r2SCAN+rVV10 run on unsupported (111) nanosheet comprising 5 cationic layers of orthorhombic Pca21-Hf₀.₅Zr₀.₅O₂, polar axis c, Hf and Zr in alternate planes, at -1.5% biaxial strain, bare (remark: not checked against measurements) finished: mean bond length in cation layer 1 (counted from the polarization's positive face) = 2.109 Å, mean bond length in cation layer 2 (counted from the polarization's positive face) = 2.120 Å, mean bond length in cation layer 3 (counted from the polarization's positive face) = 2.121 Å, mean bond length in cation layer 4 (counted from the polarization's positive face) = 2.122 Å, mean bond length in cation layer 5 (counted from the polarization's positive face) = 2.105 Å
r2SCAN on r2SCAN+rVV10 geometries run on low-density SiO₂ glass, one NH3 molecule, at one cell's lowest site, centred 2.16 Å from the nearest atom of the undisturbed glass, closest contact N to Si 1.90 Å (remark: not checked against measurements; the glass is a bond-switching model) finished: solution energy (from the free gas, negative if bound) = -0.55 eV
optB88-vdW//rev-vdW-DF2 run on the reaction BH3* + F* → BH2* + HF* on Mo(110) precovered with 10.7 F per nm², 1.12 nm² cell (remark: not checked against measurements; the layer rearranges into a higher form than its reference, and a lower one may exist; an adsorbed state may be short-lived; the layer has a lower arrangement that the search missed) finished: reaction energy (each species adsorbed separately) = 0.90 eV
DD-r2SCAN run on 4H-silicon carbide, Irᵢ, in its lowest form at each charge (remark: not checked against measurements) finished: relaxation volume (charge -1, Fermi level at the valence band top) = 20.2 Å³, relaxation volume (charge -1, Fermi level at the conduction band bottom) = 19.7 Å³, slope of the formation energy with tensile biaxial strain in the (001) plane (charge -1, Fermi level at the valence band top) = -406 meV/%, slope of the formation energy with tensile strain under uniaxial stress along [100] (charge -1, Fermi level at the valence band top, minimum over orientations) = -181 meV/%, slope of the formation energy with tensile strain under uniaxial stress along [100] (charge -1, Fermi level at the valence band top, maximum over orientations) = -124 meV/%
r2SCAN + a Boltzmann size-effect model run on Nb₃Be₂ in P4/mbm, no. 127, (111) top surface, current in that plane and perpendicular to [10-1], single crystal with fully diffuse surfaces (remark: not checked against measurements; its bulk resistivity comes from a calculation that missed its lab check) finished: thin-film resistivity at 295 K (5 nm thick) = 56.1 μΩ cm, thin-film resistivity at 295 K (10 nm thick) = 50.5 μΩ cm, thin-film resistivity at 295 K (20 nm thick) = 47.8 μΩ cm
ωB97M-V//ωB97X-D3(BJ) run on the gas-phase dissociation Fe(OH)2 → Fe(OH) + OH (remark: not checked against measurements; a ground state's spin is unsure) finished: bond dissociation energy at 0 K = 4.67 eV
r2SCAN+rVV10 run on 2D NbOI₂ (monolayer, NbOI₂ prototype), in a form that is antipolar, with alternate rows of cells reversed, on the polar form's lattice (remark: not checked against measurements) finished: energy relative to the polar form = 0.1 meV per 8-atom cell
r2SCAN run on amorphous InZnO_x (In/Zn = 1/5), O atom (bonded to 1 In and 3 Zn; 3.91 Å from the defect) at interstitial H (charge +1; as a hydroxyl; nearest metals Zn at 2.5 Å, Zn at 2.5 Å, Zn at 2.6 Å, Zn at 2.7 Å and Zn at 2.8 Å) (remark: not checked against measurements; a learned potential made the glass; includes a lasting rearrangement of the glass; without the cell's charged background, about 0.2 eV higher per unit of positive charge; with the core hole its sign may differ) finished: initial-state O 1s binding-energy shift (relative to its element's mean in the defect-free film) = 0.33 eV, initial-state O 1s binding-energy shift (relative to the same atom without the defect) = 0.13 eV
ωB97M-V//ωB97X-D3(BJ) run on gaseous SiMe(SiH3), name: methyl(silyl)silicon finished: ground-state spin multiplicity = 1
r2SCAN+rVV10//rev-vdW-DF2 run on reaction Pt(MeCp)(CH3)3* → Pt(MeCp)(CH2)(CH3)2* + H* on Si-terminated PtSi(011) (axes b < a < c) (remark: this method puts whole depositions too far uphill) finished: reaction energy (each species adsorbed separately) = -2.28 eV
transition-state theory on r2SCAN+rVV10 (no better than guessing on published processes) run on pair of bare Ru(0001) and, as its reference, amorphous HfO₂ with 6.7 OH/nm², initial uptake of (cyclopentadienyl)tris(dimethylamido)hafnium after the inhibitor 3-hexyne (100 Pa; a full layer wherever it stays), precursor at 10 Pa (remark: this method missed its lab check on sticking probabilities; first steps on ideal surfaces, not a film's selectivity; one patch of a glass that a learned potential made; this approach missed its lab check on selectivity; uptake on Ru(0001) is rough) finished: log10 of the uptake rate on Ru(0001) over that on HfO2 (150 °C) = -21.4, log10 of the uptake rate on Ru(0001) over that on HfO2 (250 °C) = -19.4, log10 of the uptake rate on Ru(0001) over that on HfO2 (350 °C) = -18.0
harmonic transition-state theory on optB88-vdW//rev-vdW-DF2 run on CHNH* decomposition to CNH* + H* over Mo/N-terminated β-Mo₂N(001) (remark: the same calculation in rev-vdW-DF2 missed its lab check on barriers; the program warned about an electronic state) finished: log10 of the backward rate constant in s⁻¹ (300 °C, per site at unit coverages) = 8.2
TASK on r2SCAN geometries run on SnO₂ (P42/mnm) heavily doped with Ta to 1.1×10²¹ cm⁻³ (4.17% substitution of Sn), periodic array of neutral dopants, at the undoped r2SCAN lattice, no spin-orbit coupling (remark: the same calculation in HSE06 missed its lab check; the Fermi level is uncertain) finished: Fermi level above the valence band edge = 3.925 eV, rise of the absorption edge = 1.467 eV
rev-vdW-DF2 run on PH₂/CoAl(110) with mixed Al/Co termination finished: shortest bond from adsorbate P to surface Co = 2.19 Å, shortest bond from adsorbate P to surface Al = 2.75 Å, P-H bond length within the adsorbate = 1.43 Å
LC-ωPBE-D3(BJ)/SMD//B3LYP-D4 with no outer waters run on the aqueous equilibrium [GaF(H2O)5]²⁺ + F⁻ ⇌ [GaF2(H2O)4]⁺ + H2O (remark: the same calculation in ωB97M-V/SMD missed its lab check; the method's mean absolute error on like measurements is 8.8 log units) finished: log10 of the binding constant at 25 °C = 21.9
PBEsol ΔSCF on r2SCAN+rVV10 geometries run on clean NiSi(010) (Pnma setting, b the shortest axis), surface Ni atom (bonded to H and 4 Si, and to Si of the adsorbate; 0.2 Å above the adsorbate-free surface's top heavy atom) beside intact adsorbed SiH4, coverage 0.89 per nm² (remark: its lab check passed, but had no case like this; the thin slab distorts; the surface is metastable, as it has a lower form; its calibration, in a metal, may not carry over; at best metastable, as a reacted form is lower) finished: core-level Ni 2p3/2 binding energy (from the Fermi level, calibrated to one measured line) = 853.36 eV